evGW0@r2SCAN gives CaGa₄O₇ (C2/c, monoclinic) a computed max. energy gap near EF of 5.114 eV and a computed electronic gap between occupied and empty levels of 5.114 eV.

HSE06 gives a (1 0 0) slab of Ba₂SrS₃ (Immm, orthorhombic) (film thickness 11.0 Å) an electron affinity of 1.64 eV.

vdW-DF2 gives neutral antisite vanadium on the tellurium sublattice in a sheet of Hf₂VS₄Te₂ (periodic cell with 27 atoms) (remark: doubtful) a vacuum work function of 4.96 eV.

PBEsol gives a nanosheet of Ag₂RhBr₆ (P3̄1m, trigonal) (number of layers: 1) an electronic density of states near the Fermi level (within about 0.2 eV) of 1.212 states/eV per atom.

r2SCAN+rVV10 gives a (1 1 0) slab of MgRuCoSi (F4̄3m, cubic) (film thickness 10.3 Å) an electronic density of states near the Fermi level (within about 0.2 eV) of 0.642 states/eV per atom.

r2SCAN+rVV10 predicts that a (1 0 0) slab of NiAgZn₄ (C2/m, monoclinic) (film thickness 17.2 Å) (remark: doubtful) has an electronic density of states near the Fermi level (within about 0.2 eV) of 0.298 states/eV per atom.

N12 gives a neutral vacancy on the bismuth sublattice (site 2 of 3) in Cs₄TlBi₃ (Pmm2, orthorhombic) (pure-element reservoirs, 32-atom supercell) (remark: doubtful: it includes the strain energy of another functional's geometry) an E_form of 1.25 eV.

HSE06 predicts that a neutral barium self-interstitial in Ba₂SrPd₉ (C2/m, monoclinic) (periodic cell with 36 atoms) has an electronic density of states near the Fermi level (within about 0.4 eV) of 0.387 states/eV per atom.